With HSE06, we obtain for oxygen vacancy (V_O) in low-density amorphous InGaZnO<sub>4</sub> (ρ = 5.24 g/cm³) (O coordination 2 Ga + 1 Zn, mean of 6 sites) (remark: a learned potential made the glass; not checked against measurements; the RPA puts such levels lower in energy) an E<sub>CBM</sub> - E(+2/0) of 0.12 eV and an ε(+2/0) referenced downward from E<sub>CBM</sub>, both charge states constrained to one site of 0.14 eV.